Q: What does DFT-PBEsol give for silver copper sulfide (Ag4CuS2) [R-3m, No. 166]?
A: The volume is 17.4 Å³ per atom.

Q: What does r2SCAN+SOC give for Mg2YPd4Al [R-3m]?
A: The density of states within about 0.4 eV of the Fermi level is 0.373 states/eV per atom.

Task: estimate the hybrid DFT (HSE06) result for neutral titanium on the germanium site (TiGe) in Ti2ZrGeO8 [Cmm2, No. 35] (48-atom cell, from the pure elements) (remark: doubtful: it includes the strain energy of another functional's geometry).
Answer: defect formation energy -4.99 eV

Q: What does HISS give for a (010) slab of barium palladium oxide (BaPdO3) [C2/m, No. 12] (5.6 Å film) (remark: doubtful: it includes the strain energy of another functional's geometry)?
A: The surface energy is 0.73 J/m².

Q: What does optB88-vdW give for the (110) surface of HfTi4C5 [I4/mmm] (4.4 Å film)?
A: The work function is 3.93 eV.

Task: estimate the DFT-PBEsol result for a substitutional gallium impurity at the indium site (GaIn) (12-fold site) in BaPt4In6 intermetallic [P-6m2, No. 187] (1 in 18).
Answer: density of states within about 0.4 eV of the Fermi level 0.353 states/eV per atom

Q: What does r2SCAN+D3(BJ)-ATM give for Bi substituting for S (site 1 of 4) in CdHgSSe [Cm] (1 in 8) (remark: doubtful: it includes the strain energy of another functional's geometry)?
A: The substitution energy is 2.34 eV.

Q: What does DFT (r2SCAN) give for a (101) slab of rhodium silicide (Rh3Si) [I4/mcm, No. 140] (10.8 Å film)?
A: The mean distance to the nearest neighbour is 2.408 Å, the distance between the film's outermost nuclei is 9.076 Å and the shortest distance between two atoms is 2.363 Å.

Task: estimate the WC result for a two-dimensional crystal of hafnium zirconium selenide (Hf3Zr2Se10).
Answer: ionization potential 5.65 eV

Q: What does hybrid DFT (HSE06) give for a (110) slab of ruthenium chromium phosphide (RuCrP2) [Pmc21, No. 26] (8.1 Å film)?
A: The calculated band gap is 0.00 eV.

Task: estimate the hybrid DFT (HSE06) result for a neutral Sn vacancy in a sheet of SnTeS4 (36-atom cell, from the pure elements) (remark: doubtful: it includes the strain energy of another functional's geometry).
Answer: defect formation energy 4.10 eV

Task: estimate the DFT (r2SCAN) result for a neutral lutetium-site vacancy (VLu) in radium lutetium molybdenum oxide (Ra2LuMoO6) [Fm-3m, No. 225] (40-atom cell).
Answer: density of states within about 0.4 eV of the Fermi level 0.158 states/eV per atom

Task: estimate the r2SCAN+D3(BJ) result for a sheet of Ta2Te2Se [C2/m] (2 layers).
Answer: density of states within about 0.2 eV of the Fermi level 0.354 states/eV per atom

Task: estimate the DFT-PBEsol result for Ta substituting for Au (next to 10 Au and 2 Sn) in Au5Sn [R32] (1 in 20).
Answer: substitution energy 0.41 eV

Q: What does DFT (r2SCAN) give for calcium platinum oxide (CaPt2O4) [P42/mmc, No. 131]?
A: The lattice constant a is 5.698 Å and the lattice constant c is 5.679 Å.

Q: What does mTASK give for a (010) slab of strontium calcium indium arsenide (Sr2CaIn2As4) [C2/m, No. 12] (8.5 Å film)?
A: The ionization potential is 3.42 eV.